First-principles data

Na₁₀Ba₂O₇ (P3̄m1); the Bethe-Salpeter equation (on r2SCAN's bands); Bethe-Salpeter binding energy Eb of the first singlet exciton: 0.770 eV; energy separation from S1 to the first bright excitonic state: 0.000 meV; energy difference ΔE between the first non-dark singlet state and the lowest singlet state: 0.000 meV; first bright exciton's total oscillator strength: 0.80 per nm³; oscillator strength f of the lowest-energy bright exciton, maximized over light polarization: 1.2 per nm³; E(S1) − E(T1): 103.3 meV
Lu₄PNCl₄ (P3̄m1); r2SCAN+rVV10; ΔHf: -2.19 eV/atom
LiNbO₂F₂ (I4̄m2), gap: G0W0; the Bethe-Salpeter equation (on r2SCAN's bands, from G0W0's gap); computed E_opt (lowest bright exciton, QP gap from G0W0): 3.98 eV
RbSb₂ (C2/m); r2SCAN with spin-orbit coupling; E_inv (r2SCAN, negative for inverted bands): 1.28 eV
anti-Ruddlesden–Popper Ca₄As₂O (I4/mmm); r2SCAN meta-GGA; atomic volume: 22.6 A^3/atom
ZrOsTe (F4̄3m); HSE06 hybrid DFT; computed minimum direct energy gap: 0.98 eV
Sr₃TiNb₂O₁₀ (Cmcm); r2SCAN meta-GGA; ΔHf: -3.27 eV/atom
Cs₂NaBi (F4̄3m); HSE06 hybrid DFT; computed band-gap energy: 0.80 eV
CaUO₄ (calcium monouranate) (R3̄m), temperature: 300; r2SCAN meta-GGA; phonon thermal conductivity κph in the direction where it is highest, from the Boltzmann equation with r2SCAN at 300 K: 11.20 W/mK; lowest principal lattice thermal conductivity at 300 K from the phonon Boltzmann equation with r2SCAN force constants: 7.82 W/mK; anisotropy factor κ_lat(max)/κ_lat(min) at T = 300 K from the BTE with the r2SCAN meta-GGA: 1.43; isotopically pure average lattice thermal conductivity at 300 K (r2SCAN, BTE): 10.11 W/mK; ⟨Γ/ω⟩ (phonon BTE, r2SCAN, 300 K): 1.8 %; relative coherence contribution to the lattice thermal conductivity at 300 K (BTE, r2SCAN): 3 %
InSn₂Se₂Br (P3m1); r2SCAN+rVV10; ΔHf: -0.49 eV/atom
Sc2BC2 (I4/mmm); DFT (PBEsol); ρ(300 K) for 8 nm × 8 nm wire: 17.3 μΩ-cm
Sr₂Pb₂TeBr₆ (Imm2); r2SCAN with spin-orbit coupling; valence-band-edge spin splitting calculated with r²SCAN: 178 meV; CB-edge spin splitting Δc from r2SCAN: 178 meV; CBM Rashba splitting parameter calculated with r²SCAN: 1.00 eV Å; valley splitting at the valence band maximum (r2SCAN): 178 meV
Sr2GaNbO6 (I4/mmm); r2SCAN+rVV10; total magnetic moment per atom: 0.00 μB/atom
Bi₄O₇ (P1̄); DD-r2SCANH with spin-orbit coupling; offset of the lowest direct gap above the band gap computed with DD-r²SCANH: 0.11 eV
Ac4Sb3Br (Pm-3m); phonons alone in r2SCAN, at 300 K; r2SCAN electron mean free path at 300 K: 7.2 nm
NaMgPO4 (P21/c); r2SCAN+rVV10; ΔHf: -2.71 eV/atom
chalcopyrite cadmium silicon diarsenide, temperature: 300; Boltzmann equation in PET-OMAD (on a structure that the potential relaxed and DFT didn't); MLIP-BTE ⟨κ_lat⟩ at 300 K: 6.10 W/mK; phonon thermal conductivity in the direction of highest conductivity at 300 K from Boltzmann transport calculations with an ML potential: 6.20 W/mK; lowest directional lattice thermal conductivity at 300 K from the Boltzmann transport equation with a machine-learning interatomic potential: 5.80 W/mK; anisotropy factor κ_lat(max)/κ_lat(min) at T = 300 K from the BTE with MLIP force constants: 1.08; average lattice thermal conductivity without isotope scattering at 300 K from the Boltzmann transport equation with a machine-learned interatomic potential: 6.20 W/mK; mean frequency-normalised phonon linewidth at 300 K from MLIP-based Boltzmann transport: 1.2 %
LiCaAuSn (F4̄3m); DFT (PBEsol); atomic volume: 19.9 A^3/atom
Hf5N4Se4 (P2/m); r2SCAN+rVV10; atomic volume: 17.1 A^3/atom
NbSCl (R3m); r2SCAN+D4; minimum energy spacing between the highest and second-highest valence bands near the band edge: 2.53 eV; lowest hole effective mass in any crystal direction: 0.94 m_e; maximum eigenvalue of the hole effective-mass tensor: 1.14 m_e; splitting between the top two valence bands at the VBM: 2.62 eV; hole effective mass averaged in the layer plane: 0.94 m_e
CaMg₅Sb₂As₂ (P3̄m1); r2SCAN+rVV10; m*_DOS,e: 1.58 m_e; m*e along the lightest axis: 0.28 m_e; electron effective mass in the heaviest direction: 1.12 m_e; interband spacing to the next-higher band at the electron band edge: 0.68 eV; hole DOS mass: 1.66 m_e; lowest hole effective mass in any crystal direction: 0.43 m_e
Nb₂Au (P4/nmm); DFT (PBEsol); ΔHf: -0.13 eV/atom
L21 Ni₂NbAl; r2SCAN meta-GGA; ρ_calc: 7.49 g/cm³; ΔE vs. competing phases: 19 meV atom⁻¹; atomization energy per atom: 5.28 eV/atom; density of states at the Fermi energy: 0.54 per eV per atom
InSiH2Cl (P21/m); r2SCAN+rVV10; atomic volume: 21.4 A^3/atom
LaGaGeI (R3̄m); r2SCAN+D4; ΔE vs. competing phases: 22 meV atom⁻¹
NaInS₂ (R3̄m); r2SCAN meta-GGA; ΔHf: -1.11 eV/atom
NaNbSe₂ (P6₃/mmc); HSE06 hybrid DFT; computed minimum direct energy gap: 1.52 eV
Cr2Ti2CN3 (P4/mmm); r2SCAN meta-GGA; ΔHf: -1.16 eV/atom
Rh2Al9 (P21/c); r2SCAN, for the best-conducting or the mean polarisation (remark: above a zero of ε1 at 1.00 eV that is too damped to count); lowest plasmon energy ħω_p (highest-conductivity or averaged polarization): 17.80 eV
Na₂LiAlCl₆ (P2₁/c); r2SCAN meta-GGA; total magnetic moment per atom: 0.00 μB/atom
Cu₃Cd₄Ga (I4/mcm); r2SCAN meta-GGA; ρ_calc: 8.84 g/cm³; ΔE vs. competing phases: 109 meV atom⁻¹; atomization energy per atom: 2.30 eV/atom; density of states at the Fermi energy: 0.27 per eV per atom
BiSb₂Te (R3̄m); r2SCAN meta-GGA; solar absorptance αs (flat surface): 5 %; plasmonic figure of merit −ε′/ε″ at 350 nm: 7.47; optical reflectance for 350 nm light: 92 %; visible light transmittance of a film 10 nm thick: 25 %; polarization-dependent reflectance difference (350 nm): 2 points